cubic SnN₂ [#205], wavelength: 232
functional: hybrid DFT (HSE06)
HSE06 refractive index at 232 nm: 3.05
double refraction at 232 nm calculated from HSE06 hybrid-functional bands: 0.000